Relaxed structures from a DFT study of interstitial C near the interface of SiO2 on Si(001) (model 2)

They can include metastable forms and reference structures, such as a clean host or a free molecule. Learned potentials proposed many of the starting structures, and made any amorphous part.

A periodic cell (CH6O84Si167, charge +2), relaxed in r2SCAN:
258
Lattice="12.1738 0 0 0 12.1738 0 0.0833 -0.0539 29.9199" pbc="T T T"
H 12.163 8.195 0.065
Si 9.085 6.941 0.184
Si 7.024 10.749 0.53
Si 4.138 5.267 0.674
O 7.884 7.93 0.677
Si 0.955 0.404 0.813
O 8.634 5.57 0.921
H 3.547 1.243 1.145
Si 10.078 3.004 1.086
O 3.936 6.822 1.085
Si 11.186 7.754 1.075
Si 4.936 1.768 1.218
Si 0.04 4.089 1.211
O 2.065 11.425 1.166
Si 10.923 11.641 1.255
Si 7.338 8.852 1.93
O 3.015 9.108 1.921
Si 6.166 0.056 2.211
Si 8.761 4.596 2.228
Si 1.157 2.334 2.291
Si 4.766 3.767 2.37
Si 12.082 6.068 2.45
Si 3.579 7.66 2.432
Si 9.94 1.146 2.483
Si 11.01 9.65 2.458
Si 2.534 10.573 2.474
Si 6.763 4.284 3.536
Si 5.627 8.012 3.539
Si 7.951 0.665 3.638
Si 9.054 9.195 3.637
Si 4.384 11.51 3.632
Si 2.982 3.009 3.675
Si 1.813 6.674 3.712
Si 10.303 5.466 3.82
Si 0.646 10.229 3.843
Si 11.671 1.818 3.869
Si 6.164 6.133 4.907
Si 3.702 1.175 4.984
Si 7.335 2.488 4.987
Si 9.67 7.356 5.045
Si 4.965 9.726 5.032
Si 8.513 11.004 5.025
Si 2.427 4.84 5.052
Si 0.065 12.115 5.135
Si 11.002 3.664 5.154
Si 1.252 8.434 5.173
Si 4.318 5.49 6.316
Si 1.92 0.575 6.424
Si 5.517 1.847 6.351
Si 9.137 3.045 6.419
Si 7.89 6.712 6.418
Si 11.527 7.895 6.448
Si 3.13 9.103 6.427
Si 6.737 10.376 6.427
Si 10.361 11.55 6.419
Si 0.643 4.278 6.485
Si 6.122 0.035 7.746
Si 4.917 3.675 7.718
Si 9.765 1.213 7.763
Si 1.278 2.412 7.774
Si 8.537 4.881 7.766
Si 12.177 6.094 7.821
Si 3.717 7.273 7.761
Si 7.314 8.542 7.779
Si 10.966 9.739 7.794
Si 2.501 10.931 7.788
Si 7.956 0.607 9.118
Si 11.61 1.797 9.119
Si 3.099 3.058 9.108
Si 6.721 4.263 9.127
Si 1.86 6.721 9.128
Si 5.509 7.918 9.148
Si 9.144 9.129 9.145
Si 0.647 10.349 9.139
Si 4.323 11.599 9.125
Si 10.347 5.465 9.159
Si 0.036 -0.008 10.526
Si 3.69 1.235 10.491
Si 7.321 2.413 10.471
Si 10.974 3.611 10.476
Si 2.476 4.884 10.463
Si 6.158 6.1 10.5
Si 9.762 7.316 10.5
Si 1.25 8.535 10.513
Si 4.915 9.774 10.479
Si 8.557 10.969 10.493
Si 9.149 2.965 11.834
Si 0.632 4.257 11.795
Si 4.31 5.496 11.815
Si 3.083 9.221 11.831
Si 6.741 10.375 11.844
Si 1.882 0.615 11.873
Si 5.517 1.811 11.862
Si 7.975 6.709 11.894
Si 11.572 7.936 11.866
Si 10.384 11.529 11.893
Si 12.166 6.068 13.15
Si 3.76 7.384 13.107
Si 1.245 2.471 13.183
Si 4.938 3.672 13.179
Si 8.604 4.81 13.167
Si 7.422 8.604 13.223
Si 6.058 12.138 13.245
Si 9.691 1.149 13.254
Si 11.005 9.734 13.314
Si 2.451 10.979 13.301
Si 1.848 6.843 14.316
Si 11.593 1.778 14.49
Si 3.103 3.074 14.517
Si 6.777 4.281 14.539
Si 5.578 7.999 14.504
Si 10.411 5.343 14.574
Si 7.835 0.525 14.653
Si 9.199 9.159 14.725
Si 0.628 10.402 14.711
Si 4.283 11.506 14.697
Si 2.794 5.162 15.563
Si 6.494 6.251 15.801
Si 3.621 1.241 15.918
Si 7.276 2.453 15.921
Si 9.551 7.095 15.887
Si 1.246 8.463 15.911
Si 12.113 0.109 16.043
Si 10.969 3.484 15.992
Si 4.899 9.621 16.091
Si 8.473 10.953 16.184
O 8 6.669 16.43
Si 4.391 6.168 16.956
C 0.169 3.577 17.139
Si 9.22 2.518 17.235
Si 1.248 4.966 17.248
Si 11.651 7.464 17.153
Si 10.063 0.216 17.305
Si 1.825 0.729 17.346
Si 5.404 1.96 17.251
Si 3.263 8.302 17.258
Si 6.728 9.953 17.578
O 0.447 6.272 17.788
O 4.785 3.168 18.17
H 2.257 11.75 18.172
O 6.015 0.869 18.276
Si 1.107 2.712 18.381
O 11.261 8.351 18.439
O 2.306 4.148 18.489
Si 4.009 4.526 18.549
O 9.027 3.327 18.666
O 3.013 8.554 18.861
Si 5.994 11.62 19.051
Si 7.212 8.29 19.343
O 8.783 7.782 19.352
O 9.698 10.178 19.363
O 6.184 7.005 19.467
Si 10.404 11.63 19.495
Si 10.145 8.651 19.555
O 4.485 11.418 19.616
O 0.57 2.735 19.89
O 11.988 11.619 19.901
O 4.497 4.972 20.02
Si 8.861 3.189 20.278
O 7.036 11.688 20.29
Si 2.897 8.369 20.477
O 7.838 1.979 20.576
Si 5.232 6.307 20.618
H 6.99 9.082 20.574
O 9.609 0.129 20.733
O 2.257 0.043 20.799
O 10.314 2.889 20.913
O 1.389 7.946 20.869
O 8.21 4.486 20.998
O 4.025 7.318 20.997
O 10.894 8.535 20.963
Si 3.604 11.31 20.971
Si 8.061 0.467 21.096
O 3.198 9.771 21.192
Si 0.695 12.045 21.217
Si 11.868 2.663 21.256
O 11.774 6.281 21.736
Si 12.166 7.844 21.689
O 12.226 1.21 21.857
O 6.147 5.842 21.87
O 4.513 11.767 22.213
O 0.124 3.773 22.323
Si 7.264 4.735 22.309
O 0.657 10.884 22.308
H 7.85 0.32 22.537
O 6.567 3.341 22.769
Si 11.993 5.231 22.933
O 0.068 8.547 23.156
O 8.15 5.237 23.576
Si 12.197 10.119 23.568
O 1.108 5.749 23.732
Si 4.551 -0.003 23.776
O 4.904 1.565 23.814
O 10.695 10.69 23.787
O 10.738 5.28 23.929
Si 6.08 2.607 24.134
O 3.093 11.856 24.401
Si 9.361 4.784 24.57
O 5.678 11.374 24.599
O 9.473 3.167 24.671
O 8.185 10.631 24.764
O 7.287 1.805 24.877
O 0.941 10.391 24.882
O 3.209 5.185 25.019
O 5.569 6.354 24.958
O 6.297 8.869 24.953
Si 9.709 11.078 25.014
O 5.487 3.745 25.102
O 9.656 0.526 25.194
Si 1.627 5.384 25.201
Si 6.702 10.383 25.335
Si 8.816 1.897 25.424
Si 4.718 5.092 25.506
Si 2.356 10.92 25.485
O 0.937 3.971 25.642
Si 6.029 7.594 25.887
O 3.306 9.675 25.89
O 9.187 5.449 26.041
O 1.274 6.62 26.192
O 10.284 10.183 26.233
O 2.904 2.41 26.497
O 7.372 7.238 26.714
O 0.437 1.547 26.842
Si 1.384 2.886 26.767
O 2.116 11.719 26.867
O 8.813 2.227 27.007
O 4.859 7.899 26.961
O 6.647 10.545 26.968
H 3.629 2.601 27.103
O 4.709 5.159 27.125
Si 8.272 6.014 27.251
Si 3.721 8.98 27.3
O 12.004 8.493 27.498
Si 1.08 7.423 27.585
Si 11.114 9.865 27.569
Si 0.891 0.21 27.671
O 7.301 4.802 27.744
O 2.414 8.282 27.948
O 11.985 11.2 27.874
O 5.422 2.914 28.075
Si 5.766 4.507 28.141
O 1.236 3.658 28.167
O 5.486 0.292 28.275
O 4.4 10.05 28.329
Si 5.811 10.866 28.343
O 9.293 0.147 28.499
Si 8.889 1.718 28.52
O 9.15 6.579 28.503
O 0.898 6.259 28.721
O 9.995 9.77 28.77
Si 5.868 1.676 29.029
O 1.294 0.715 29.165
O 7.463 1.816 29.272
Si 1.33 4.785 29.293
O 9.884 2.64 29.404
O 5.507 5.121 29.608
Si 9.394 11.086 29.577
O 2.883 4.772 29.802

A periodic cell (CH6O84Si167, charge +1, net moment 1 μB), relaxed in r2SCAN:
258
Lattice="12.1738 0 0 0 12.1738 0 0.0833 -0.0539 29.9199" pbc="T T T"
H 12.134 8.192 0.054
Si 9.073 6.959 0.195
Si 7.025 10.752 0.525
O 7.856 7.944 0.644
Si 4.113 5.242 0.666
Si 0.942 0.406 0.797
O 8.605 5.589 0.921
O 3.856 6.795 1.043
H 3.528 1.226 1.117
Si 10.06 3.006 1.051
Si 11.169 7.758 1.078
O 2.049 11.42 1.13
Si 4.913 1.758 1.208
Si 0.024 4.091 1.21
Si 10.913 11.643 1.233
Si 7.317 8.848 1.919
O 2.987 9.098 1.875
Si 6.151 0.054 2.196
Si 8.737 4.585 2.206
Si 1.136 2.33 2.281
Si 4.738 3.753 2.364
Si 12.054 6.065 2.447
Si 3.54 7.648 2.397
Si 10.996 9.658 2.446
Si 2.517 10.563 2.439
Si 9.924 1.152 2.453
Si 6.743 4.267 3.514
Si 5.593 7.997 3.482
Si 7.937 0.66 3.611
Si 9.036 9.186 3.599
Si 4.359 11.496 3.594
Si 2.957 3.002 3.664
Si 1.795 6.673 3.685
Si 10.273 5.451 3.801
Si 0.637 10.224 3.81
Si 11.647 1.81 3.852
Si 6.135 6.123 4.869
Si 3.684 1.162 4.952
Si 7.315 2.473 4.968
Si 2.396 4.838 5.031
Si 9.639 7.346 5.019
Si 4.944 9.711 4.989
Si 8.498 10.992 4.991
Si 10.977 3.652 5.137
Si 1.225 8.429 5.145
Si 0.051 12.107 5.109
Si 5.494 1.824 6.326
Si 4.298 5.481 6.281
Si 1.902 0.567 6.389
Si 9.115 3.032 6.402
Si 7.856 6.7 6.379
Si 11.503 7.883 6.405
Si 3.109 9.094 6.375
Si 6.711 10.357 6.373
Si 10.338 11.539 6.38
Si 0.623 4.27 6.463
Si 6.105 0.002 7.71
Si 9.738 1.192 7.737
Si 1.262 2.399 7.744
Si 4.891 3.659 7.682
Si 8.502 4.872 7.738
Si 3.689 7.274 7.718
Si 7.277 8.529 7.737
Si 10.942 9.724 7.75
Si 2.498 10.925 7.739
Si 12.151 6.09 7.792
Si 7.919 0.587 9.089
Si 11.591 1.775 9.079
Si 3.086 3.034 9.082
Si 6.688 4.251 9.099
Si 10.322 5.466 9.12
Si 1.845 6.716 9.092
Si 5.467 7.923 9.113
Si 9.105 9.122 9.084
Si 0.635 10.339 9.065
Si 4.311 11.554 9.095
Si 3.704 1.198 10.447
Si 7.276 2.393 10.445
Si 10.952 3.599 10.416
Si 2.469 4.873 10.421
Si 6.095 6.099 10.449
Si 9.724 7.325 10.447
Si 1.252 8.554 10.459
Si 4.875 9.748 10.494
Si 8.52 10.942 10.456
Si 0.029 12.129 10.464
Si 0.617 4.244 11.725
Si 1.899 0.53 11.793
Si 9.125 2.966 11.763
Si 4.286 5.474 11.812
Si 7.905 6.749 11.811
Si 11.55 7.997 11.767
Si 6.704 10.382 11.837
Si 10.366 11.492 11.817
Si 5.483 1.796 11.872
Si 3.048 9.161 11.874
Si 1.32 2.414 13.03
Si 8.486 4.827 13.031
Si 12.163 6.127 12.991
Si 9.693 1.127 13.143
Si 4.904 3.664 13.196
Si 3.683 7.296 13.166
Si 7.347 8.602 13.201
Si 10.977 9.734 13.293
Si 2.448 10.949 13.32
Si 6.056 12.144 13.274
Si 11.678 1.683 14.28
Si 10.284 5.593 14.292
Si 1.754 6.705 14.377
Si 3.054 3.028 14.501
Si 6.777 4.253 14.532
Si 5.517 7.968 14.505
Si 7.904 0.549 14.614
Si 9.131 9.165 14.68
Si 0.604 10.369 14.723
Si 4.275 11.505 14.741
Si 11.069 3.658 15.278
Si 2.276 4.88 15.72
Si 6.322 6.188 15.782
Si 7.533 2.486 15.905
Si 9.38 7.117 15.866
Si 1.138 8.366 15.92
Si 12.18 0.168 15.998
Si 3.712 1.295 15.96
Si 4.853 9.575 16.11
Si 8.494 10.979 16.144
O 7.849 6.633 16.402
C 10.835 3.548 17.039
Si 4.075 5.992 16.977
Si 11.462 7.378 17.101
Si 10.154 0.196 17.244
Si 5.631 2.037 17.188
Si 1.82 0.956 17.331
Si 0.257 4.453 17.305
Si 3.174 8.225 17.255
Si 9.401 2.53 17.497
Si 6.732 10.001 17.543
O 12.114 6.001 17.727
O 5.306 3.382 18.038
H 2.136 12.006 18.248
O 6.083 0.92 18.268
O 11.276 8.357 18.374
Si 1.464 2.972 18.633
Si 4.259 4.429 18.694
O 2.978 8.546 18.853
O 8.775 2.911 18.961
Si 6.049 11.674 19.033
O 2.898 3.611 19.059
O 8.83 7.821 19.304
Si 7.286 8.403 19.307
O 6.235 7.156 19.444
O 9.779 10.199 19.405
Si 10.511 11.643 19.426
Si 10.204 8.659 19.531
O 4.55 11.473 19.626
O 12.078 11.637 19.881
O 0.568 2.779 19.958
O 4.896 4.969 20.074
O 7.119 11.752 20.244
Si 2.935 8.359 20.467
H 7.126 9.2 20.545
O 9.692 0.251 20.576
Si 8.822 3.062 20.578
Si 5.382 6.408 20.628
O 2.32 0.051 20.842
O 1.444 7.934 20.913
O 10.954 8.487 20.929
O 4.063 7.294 20.953
Si 3.668 11.315 20.975
O 10.358 2.963 21.059
O 8.179 4.45 21.103
Si 8.19 0.311 21.201
O 3.267 9.769 21.159
Si 0.749 12.046 21.222
O 7.916 1.904 21.257
Si 11.913 2.674 21.342
O 11.828 6.248 21.75
Si 12.207 7.816 21.698
O 0.092 1.194 21.886
O 6.315 6.097 21.919
O 4.578 11.741 22.23
O 0.676 10.856 22.282
O 0.205 3.752 22.431
Si 7.254 4.848 22.388
H 8.128 11.884 22.529
O 6.368 3.568 22.837
Si 12.043 5.229 22.976
O 0.065 8.536 23.159
Si 12.213 10.113 23.555
O 8.184 5.245 23.659
Si 4.59 0.002 23.785
O 4.915 1.577 23.804
O 1.147 5.789 23.765
O 10.712 10.698 23.77
O 10.778 5.306 23.959
Si 6.047 2.665 24.142
O 3.127 11.855 24.399
Si 9.417 4.788 24.618
O 5.72 11.394 24.621
O 9.554 3.172 24.706
O 7.33 1.867 24.751
O 8.211 10.592 24.781
O 6.298 8.861 24.945
O 0.964 10.395 24.86
O 5.591 6.32 24.981
Si 9.728 11.073 25.007
O 3.228 5.176 25.064
O 9.647 0.522 25.169
O 5.464 3.691 25.238
Si 1.647 5.387 25.23
Si 6.721 10.369 25.345
Si 8.823 1.905 25.393
Si 2.374 10.922 25.477
O 0.95 3.965 25.627
Si 4.73 5.079 25.566
Si 6.046 7.584 25.885
O 3.319 9.674 25.885
O 9.241 5.439 26.093
O 1.286 6.609 26.23
O 10.332 10.188 26.215
O 2.887 2.409 26.578
O 7.4 7.236 26.697
O 0.428 1.539 26.821
Si 1.359 2.89 26.778
O 2.121 11.722 26.854
O 8.741 2.2 26.981
O 4.877 7.904 26.956
O 6.664 10.523 26.975
H 3.614 2.663 27.157
O 4.719 5.194 27.181
Si 8.294 6.02 27.27
Si 3.738 8.984 27.299
O 12.022 8.495 27.508
Si 1.098 7.428 27.614
Si 11.129 9.865 27.572
Si 0.897 0.214 27.663
O 7.314 4.817 27.766
O 12.001 11.198 27.881
O 2.433 8.291 27.953
O 5.433 2.928 28.09
O 5.505 0.296 28.249
O 1.135 3.683 28.154
Si 5.783 4.517 28.177
O 4.41 10.06 28.322
Si 5.827 10.868 28.347
O 9.281 0.142 28.471
Si 8.87 1.711 28.5
O 9.165 6.598 28.512
O 9.989 9.773 28.749
O 0.928 6.276 28.76
Si 5.866 1.673 29.031
O 1.293 0.736 29.151
O 7.461 1.812 29.283
Si 1.323 4.778 29.302
O 9.878 2.642 29.36
O 5.523 5.118 29.647
Si 9.388 11.089 29.563
O 2.898 4.702 29.744

A periodic cell (CH6O84Si167, charge -1, net moment 1 μB), relaxed in r2SCAN:
258
Lattice="12.1738 0 0 0 12.1738 0 0.0833 -0.0539 29.9199" pbc="T T T"
H 12.132 8.187 0.05
Si 9.077 6.947 0.202
Si 7.032 10.75 0.549
Si 4.125 5.261 0.68
O 7.87 7.938 0.664
Si 0.953 0.409 0.823
O 8.616 5.567 0.91
H 3.546 1.247 1.109
Si 10.076 3.013 1.093
O 3.906 6.816 1.066
Si 11.177 7.756 1.088
O 2.066 11.427 1.147
Si 4.934 1.769 1.224
Si 0.037 4.097 1.231
Si 10.926 11.644 1.256
Si 7.338 8.846 1.949
O 3.017 9.113 1.883
Si 6.164 0.06 2.224
Si 8.756 4.6 2.233
Si 1.158 2.337 2.3
Si 4.759 3.768 2.375
Si 3.571 7.666 2.425
Si 9.943 1.155 2.482
Si 12.08 6.077 2.463
Si 11.015 9.658 2.465
Si 2.536 10.572 2.464
Si 6.763 4.288 3.533
Si 5.616 8.017 3.517
Si 7.953 0.669 3.639
Si 9.054 9.197 3.623
Si 4.372 11.51 3.628
Si 2.982 3.01 3.686
Si 1.824 6.687 3.707
Si 10.294 5.474 3.817
Si 0.659 10.226 3.834
Si 11.669 1.818 3.877
Si 6.156 6.139 4.895
Si 3.704 1.177 4.987
Si 7.336 2.494 4.983
Si 9.676 7.363 5.049
Si 4.966 9.728 5.028
Si 8.52 11.003 5.022
Si 2.421 4.849 5.054
Si 0.075 12.114 5.137
Si 10.995 3.67 5.154
Si 1.252 8.439 5.181
Si 4.321 5.498 6.312
Si 1.919 0.574 6.429
Si 5.519 1.851 6.352
Si 9.139 3.047 6.425
Si 7.89 6.713 6.402
Si 3.134 9.107 6.422
Si 6.735 10.375 6.415
Si 10.363 11.549 6.416
Si 0.642 4.28 6.486
Si 11.534 7.897 6.451
Si 6.132 0.04 7.741
Si 4.917 3.682 7.721
Si 9.769 1.213 7.766
Si 1.278 2.413 7.777
Si 8.537 4.887 7.767
Si 12.177 6.095 7.827
Si 3.718 7.28 7.763
Si 7.317 8.539 7.77
Si 10.972 9.741 7.796
Si 2.509 10.935 7.793
Si 7.954 0.607 9.12
Si 11.611 1.798 9.125
Si 3.102 3.062 9.113
Si 6.727 4.267 9.131
Si 1.866 6.726 9.131
Si 5.514 7.922 9.147
Si 9.142 9.126 9.135
Si 0.645 10.355 9.14
Si 4.33 11.604 9.121
Si 10.353 5.467 9.165
Si 0.041 -0.007 10.535
Si 3.699 1.239 10.496
Si 7.329 2.415 10.479
Si 10.977 3.611 10.486
Si 2.479 4.888 10.469
Si 6.161 6.105 10.506
Si 9.765 7.321 10.505
Si 1.252 8.542 10.515
Si 4.927 9.786 10.473
Si 8.562 10.963 10.486
Si 9.155 2.968 11.845
Si 0.639 4.266 11.807
Si 4.315 5.5 11.824
Si 3.09 9.229 11.822
Si 6.747 10.38 11.845
Si 1.885 0.628 11.884
Si 5.519 1.822 11.872
Si 7.985 6.711 11.904
Si 11.577 7.94 11.877
Si 10.374 11.529 11.887
Si 3.764 7.4 13.096
Si 1.252 2.477 13.195
Si 4.936 3.68 13.201
Si 8.616 4.813 13.18
Si 12.168 6.073 13.161
Si 7.429 8.616 13.227
Si 9.704 1.14 13.252
Si 11.011 9.742 13.314
Si 2.456 10.982 13.295
Si 6.063 12.143 13.252
Si 1.864 6.846 14.316
Si 11.579 1.809 14.491
Si 3.099 3.09 14.545
Si 5.587 7.993 14.502
Si 6.786 4.29 14.55
Si 10.414 5.351 14.601
Si 7.839 0.537 14.654
Si 9.207 9.168 14.729
Si 0.63 10.415 14.711
Si 4.279 11.517 14.697
Si 2.784 5.176 15.592
Si 6.503 6.262 15.811
Si 3.618 1.242 15.937
Si 7.27 2.457 15.923
Si 9.56 7.108 15.891
Si 1.253 8.473 15.905
Si 12.123 0.129 16.03
Si 10.992 3.48 15.999
Si 4.902 9.624 16.083
Si 8.486 10.969 16.181
O 8.005 6.69 16.455
Si 4.407 6.179 16.958
Si 11.661 7.477 17.147
Si 5.404 1.968 17.243
Si 9.222 2.554 17.209
C 0.163 3.575 17.188
Si 3.271 8.305 17.249
Si 10.066 0.247 17.29
Si 1.226 4.96 17.261
Si 1.82 0.735 17.358
Si 6.735 9.966 17.565
O 0.454 6.293 17.8
O 4.807 3.181 18.178
H 2.225 11.726 18.163
O 6.008 0.886 18.297
Si 1.116 2.72 18.383
O 11.286 8.372 18.445
O 2.328 4.152 18.503
Si 4.015 4.535 18.538
O 9.014 3.349 18.663
O 3.019 8.563 18.865
Si 6.005 11.627 19.041
Si 7.225 8.314 19.326
O 8.799 7.801 19.36
O 9.716 10.196 19.379
O 6.21 7.017 19.477
Si 10.163 8.669 19.546
Si 10.416 11.655 19.469
O 4.501 11.409 19.631
O 0.656 2.729 19.937
O 11.998 11.636 19.904
O 4.514 4.976 20.021
Si 8.886 3.201 20.264
O 7.042 11.707 20.293
Si 2.91 8.369 20.47
O 7.862 1.999 20.6
Si 5.248 6.311 20.605
H 7.003 9.094 20.569
O 9.626 0.144 20.726
O 2.27 0.047 20.824
O 10.349 2.902 20.884
O 1.407 7.935 20.885
O 8.244 4.493 21.015
O 4.044 7.325 21
O 10.906 8.539 20.965
Si 3.612 11.305 20.971
Si 8.08 0.476 21.087
O 3.196 9.769 21.203
Si 0.7 12.057 21.215
Si 11.898 2.668 21.251
O 11.775 6.284 21.745
Si 12.175 7.846 21.684
O 12.228 1.212 21.878
O 6.16 5.844 21.869
O 4.521 11.753 22.223
O 0.116 3.77 22.35
Si 7.277 4.74 22.304
O 0.657 10.888 22.304
H 7.874 0.321 22.53
O 6.577 3.346 22.768
Si 11.991 5.234 22.94
O 0.074 8.549 23.157
O 8.148 5.239 23.587
Si 12.202 10.123 23.562
O 1.105 5.756 23.741
Si 4.56 -0.005 23.778
O 4.916 1.563 23.81
O 10.697 10.689 23.786
O 10.737 5.295 23.941
Si 6.088 2.611 24.13
O 3.101 11.867 24.409
Si 9.361 4.789 24.578
O 5.683 11.376 24.611
O 9.48 3.17 24.671
O 8.187 10.63 24.766
O 7.294 1.815 24.88
O 0.946 10.401 24.876
O 3.211 5.191 25.016
O 5.566 6.359 24.958
O 6.301 8.87 24.955
Si 9.712 11.078 25.014
O 5.483 3.749 25.091
O 9.657 0.527 25.188
Si 1.628 5.39 25.208
Si 6.707 10.384 25.347
Si 8.823 1.901 25.428
Si 4.719 5.093 25.507
Si 2.358 10.928 25.488
O 0.943 3.973 25.64
Si 6.029 7.596 25.89
O 3.307 9.68 25.888
O 9.184 5.449 26.05
O 1.28 6.627 26.198
O 10.288 10.18 26.227
O 2.909 2.445 26.526
O 7.371 7.235 26.712
O 0.445 1.548 26.831
Si 1.377 2.897 26.782
O 2.121 11.727 26.868
O 8.828 2.23 27.006
O 4.855 7.904 26.958
O 6.656 10.537 26.975
O 4.712 5.16 27.122
H 3.62 2.609 27.156
Si 8.27 6.014 27.266
Si 3.724 8.992 27.305
O 12.007 8.499 27.489
Si 1.082 7.428 27.596
Si 11.111 9.869 27.575
Si 0.894 0.217 27.677
O 7.293 4.801 27.74
O 2.415 8.295 27.946
O 11.988 11.204 27.854
O 5.415 2.913 28.073
O 1.188 3.671 28.169
Si 5.76 4.504 28.151
O 5.506 0.297 28.263
O 4.408 10.063 28.322
Si 5.832 10.869 28.366
O 9.284 0.148 28.492
Si 8.898 1.722 28.527
O 9.147 6.584 28.507
O 0.905 6.263 28.722
O 9.99 9.78 28.763
Si 5.87 1.678 29.04
O 1.291 0.724 29.163
O 7.466 1.842 29.259
Si 1.321 4.785 29.315
O 9.898 2.643 29.396
O 5.501 5.127 29.608
Si 9.393 11.095 29.593
O 2.892 4.757 29.763
